Simulation summary

[r2SCAN] diamond cubic Si (space group Fd-3m), C on Si's site next to Ga on Si's site, charge -1, C3v symmetry, local vibrational mode: the 2nd highest of 2: harmonic isotopic shift Δν relative to ¹²C on ¹³C labeling of the defect's C atom = -14.0 cm⁻¹